Simulation summary

1. wurtzite AlN, point defect Sr<sub>Al</sub>, charge +2, spin 3/2, about Cs symmetry, nucleus: Al with 4 N at 1.87 to 1.92 Å, 1.92 Å from the atom with the most spin: HSE06 (remark: the ground state is unsure; the isotropic part lacks core polarization) isotropic ²⁷Al hyperfine coupling a -8.83 MHz, axial ²⁷Al hyperfine coupling b (A∥ = a + 2b) 0.30 MHz
2. α-Al2O3 (R-3c), Cl on O's site next to F on O's site, charge -1, spin 1/2, about C1 symmetry, nucleus: Al with 5 O at 1.83 to 2.14 Å, 2.48 Å from the atom with the most spin: HSE06 (remark: this charge is never the stable one; the isotropic part lacks core polarization) isotropic ²⁷Al hyperfine coupling a 412 MHz, axial ²⁷Al hyperfine coupling b (A∥ = a + 2b) 16.8 MHz